tetragonal Al2 Ga1 Lu2 N5 (space group I-4m2, #119) by revTPSS -> hole eff. mass (directional harmonic avg.) 1.180 m₀